DFT results

| Formula | Case | Theory | Remark | Molecular adsorption energy (negative if bound) [eV] |
|---|---|---|---|---|
| bare Ru(0001) | MoOF4 adsorbed, 1.01 nm² cell | optB88-vdW//r²SCAN+rVV10 | not checked against measurements; the adsorbed molecule has a nearly broken bond | -1.89 |